DFT results

PBEsol predicts that a Pt(111)/a-SiO2/Pt(111) sandwich structure (remark: one small model of the interface) has a number of Bader electrons gained by the electrode per interface area of 0.08 per nm². HSE06 predicts that a stack of monoclinic HfO2(010) between TiN(001) electrodes (remark: one small model of the interface) has a number of Bader electrons gained by the electrode per interface area of -1.04 per nm².